Simulation summary

monoclinic Cr2 K3 P3 S12 in P2<sub>1</sub>/c
functional: revPBE
remark: it relaxed far from the starting structure; in its own antiferromagnetic order
net magnetic moment: 0.00 μB/atom

Mn3B4 in Immm
functional: HSEsol
net magnetic moment: 1.14 μB/atom

HoIr in Pm-3m
functional: revPBE+D3
remark: 4f moments left out
net magnetic moment: 0.00 μB/atom

cubic P12 Pr1 Ru4 in Im-3
functional: MS2
remark: 4f moments left out
net magnetic moment: 0.00 μB/atom